DFT results

| compound | system | theory | remark | removal energy (at the easiest site found, with any ligands taken from the surface) [eV] |
|---|---|---|---|---|
| (-111) surface of monoclinic HfO2, bare at first, after ligand exchange of 1.5 O per nm² at a ratio of 2 Cl per O | removal of one surface atom as HfCl4(g), surface unit cell of 1.31 nm² | rev-vdW-DF2//r2SCAN+rVV10 | not checked against measurements; an upper bound | 7.37 |
| Si(100) slab with Cl surface coverage of 5.1 atoms per square nanometre, built from the bare p(2×2) surface with buckled dimers | removal of one surface atom as SiCl2(g), surface unit cell of 1.18 nm² | rev-vdW-DF2//r2SCAN+rVV10 | not checked against measurements; an upper bound | 4.73 |
| hydroxylated (111) surface of MgO bearing 13.1 bridging OH groups per nm², following uptake of 4.4 HF molecules per nm² | removal of one surface atom as MgF2(g), surface unit cell of 0.92 nm² | RPBE//r2SCAN+rVV10 | not checked against measurements; a rebuilt layer, which a real surface needn't reach; an upper bound | 5.55 |
| initially bare AlN(10-10), after adsorbing 3.2 HBr per nm² | removal of one surface atom as NH3(g), 0.93 nm² cell | rev-vdW-DF2//r2SCAN+rVV10 | not checked against measurements; an upper bound | 5.59 |